HfZrTiPd4As4 [P1], neutral Pd vacancy (site 4 of 4), 33-atom cell, from the pure elements by r²SCAN => defect formation enthalpy ΔH_f 0.93 eV
YFe4Ni8 [C2/m], neutral Fe-on-Ni antisite (14-fold site), 26-atom cell, from the pure elements by HSE (remark: doubtful: it includes the strain energy of another functional's geometry) => defect formation enthalpy ΔH_f 0.25 eV